formula, space group, case, functional, remark, ΔE vs. lowest-energy terrace site [eV]
Cu, Fm-3m, "adsorbed atomic B on the (100) surface, unreconstructed, with the step along [011], on the vicinal (9 -1 1) surface with terraces 11.4 Å wide, one B per 7.6 Å of step, with B at the step, bonded to 2 Cu of the step's edge, 2 Cu of the terrace and 1 Cu beneath the surface", RPBE on rescaled PBEsol geometries, not checked against measurements, 0.08